formula  space group  system  method  remark  result
monoclinic HfO2  P21/c  Nb on Hf's site next to interstitial N, charge +4, C1 symmetry, local vibrational mode: the 2nd highest of 2  DFT-r2SCAN  its lab check passed, but had no case like this; may lie within the host's longitudinal optical band  harmonic frequency ω 860 cm-1; ν̃_harm (¹⁴N → ¹⁵N at the defect's N) 848 cm-1; harmonic wavenumber after ¹⁶O → ¹⁸O isotopic substitution of one oxygen atom 1.40 Å from the defect's nitrogen 853 cm-1
diamond cubic Si  Fd-3m  N on Si's site next to N on Si's site, charge 0, D3d symmetry, local vibrational mode: the highest of 2, shared by the defect's N and N, 2-fold degenerate  HSE06 at r2SCAN's lattice  -  harmonic wavenumber for a supercell of 64 lattice sites with single-k-point sampling 687 cm-1
hydroxylated α-cristobalite SiO2(101) (single silanols, 4.9 OH/nm²)  -  band of the antisymmetric C-H stretch of CH3 bonded to N (the lower in wavenumber of 2 such; 5 modes per cell) at the reacting site before the step O-Hf(C5H5)(NMe2)2* → O-HfH(C5H5)(NMe2)* + MeN=CH2 (earlier: HfCp(NMe2)3 binds at O-H and loses NMe2 as HNMe2), 1.6 nm² cell  DFT-PBEsol  such values missed their lab check in r2SCAN+rVV10  intensity-weighted band centre (harmonic) 2943 cm-1
C-type yttria  -  substitutional Si on the Y site (Si(Y)), charge -1, C1 symmetry, local vibrational mode: the highest of 3  PBEsol at r2SCAN's lattice  its lab check passed, but had no case like this  harmonic frequency ω 723 cm-1